ordered Ga$_{0.5}$Al$_{0.5}$N [No. 166] by PBEsol => atomic volume 8.9 Å³/atom
tantalum niobium nitride (TaNbN) [No. 8], biaxially strained by -1.6% in the (001) plane by PBEsol => DOS near E$_F$ (about ±0.2 eV) 0.359 states/eV per atom, strain energy E$_s$ 10.14 meV per atom, ⟨σ$_∥$⟩ (tension positive) -8.110 GPa